Computed values

reaction Mo(PhEt)* → Mo(cyclo[C(CHCH3)CHCHCHCHCH])* + H* on Mo(110), PhEt: ethylbenzene | harmonic transition-state theory on rev-vdW-DF2 (remark: this method missed its lab check on barriers) | log10(k1/s⁻¹), forward step, T = 200 °C: 9.0 | log10(k1/s⁻¹), forward step, T = 300 °C: 9.6 | log10(k1/s⁻¹), forward step, T = 400 °C: 10.1 | log10 of the reverse rate coefficient in s⁻¹ per surface site at 300 °C, for unit coverages of the reacting species: 4.4
reaction cyclo[CH(SiCl2)CHCHCHCH]* → (Cp)* + SiCl2* on Sc/Si-terminated ScSi(010) (axes c < a < b) | harmonic transition-state theory on r2SCAN+rVV10//rev-vdW-DF2 (remark: the same calculation in rev-vdW-DF2 missed its lab check on barriers; the program warned about an electronic state; the saddle is mainly another motion than the bond's breaking; further bonds break past the saddle) | log10(k1/s⁻¹), forward step, T = 200 °C: 7.8 | log10(k1/s⁻¹), forward step, T = 300 °C: 8.6 | log10(k1/s⁻¹), forward step, T = 400 °C: 9.1
loss of one Cl atom from adsorbed SiClF to the surface, forming SiF* and Cl*, on Si-terminated Mo5Si3(110) | harmonic transition-state theory on rev-vdW-DF2 (remark: this method missed its lab check on barriers) | log10(k1/s⁻¹), forward step, T = 200 °C: 3.9 | log10(k1/s⁻¹), forward step, T = 300 °C: 5.5 | log10(k1/s⁻¹), forward step, T = 400 °C: 6.5 | log10 of the reverse rate coefficient in s⁻¹ per surface site at 300 °C, for unit coverages of the reacting species: 3.4
reaction Al(CH3CH(CH2)CH3)2* → Al(CH3CH(CH2)CH3)* + CH3CH(CH2)CH3* on Al-terminated Al3Ta(110) | harmonic transition-state theory on r2SCAN+rVV10//rev-vdW-DF2 (remark: the same calculation in rev-vdW-DF2 missed its lab check on barriers; only an estimate, as no saddle converged) | log10(k1/s⁻¹), forward step, T = 200 °C: 9.8 | log10(k1/s⁻¹), forward step, T = 300 °C: 10.3 | log10(k1/s⁻¹), forward step, T = 400 °C: 10.6 | log10 of the reverse rate coefficient in s⁻¹ per surface site at 300 °C, for unit coverages of the reacting species: 12.6
reaction Al(C2H5)3F(a) → Al(C2H5)3(a) + F(a) on Al-terminated γ-TiAl(110) | harmonic transition-state theory on optB88-vdW//rev-vdW-DF2 (remark: the same calculation in rev-vdW-DF2 missed its lab check on barriers; the surface itself rearranges; DFT didn't follow the whole path) | log10(k1/s⁻¹), forward step, T = 200 °C: 1.8 | log10(k1/s⁻¹), forward step, T = 300 °C: 3.5 | log10(k1/s⁻¹), forward step, T = 400 °C: 4.7 | log10 of the reverse rate coefficient in s⁻¹ per surface site at 300 °C, for unit coverages of the reacting species: 8.6
surface reaction COH_ads → OH_ads + C_ads at the Al-terminated (100) surface of RuAl | harmonic transition-state theory on optB88-vdW//rev-vdW-DF2 (remark: the same calculation in rev-vdW-DF2 missed its lab check on barriers) | log10(k1/s⁻¹), forward step, T = 200 °C: 13.0 | log10(k1/s⁻¹), forward step, T = 300 °C: 13.1 | log10(k1/s⁻¹), forward step, T = 400 °C: 13.1 | log10 of the reverse rate coefficient in s⁻¹ per surface site at 300 °C, for unit coverages of the reacting species: -0.6
reaction Ru(chd)(CO)3* → Ru(cyclo[CH2CHCHCHCHCH])(CO)3* + H* on Ru(0001) precovered with 7.5 CO per nm², 1.59 nm² cell, chd: 1,3-cyclohexadiene | harmonic transition-state theory on rev-vdW-DF2 (remark: this method missed its lab check on clean surfaces' barriers; the barrier may be too high, as the path starts above the reactants' lowest state) | log10(k1/s⁻¹), forward step, T = 200 °C: -0.9 | log10(k1/s⁻¹), forward step, T = 300 °C: 1.7 | log10(k1/s⁻¹), forward step, T = 400 °C: 3.6 | log10 of the reverse rate coefficient in s⁻¹ per surface site at 300 °C, for unit coverages of the reacting species: 2.3 | log10 of the reactive sticking probability at 300 °C, assuming no blocking by the layer: 0.0
the reaction MoO(NH)Cl4* → MoO(HCl)NCl3* on Mo/N-terminated β-Mo2N(001) | harmonic transition-state theory on optB88-vdW//rev-vdW-DF2 (remark: the same calculation in rev-vdW-DF2 missed its lab check on barriers; the barrier may be too low, as DFT didn't follow the whole path) | log10(k1/s⁻¹), forward step, T = 200 °C: -1.2 | log10(k1/s⁻¹), forward step, T = 300 °C: 1.3 | log10(k1/s⁻¹), forward step, T = 400 °C: 3.2 | log10(k_rev/s⁻¹) at 300 °C: 1.7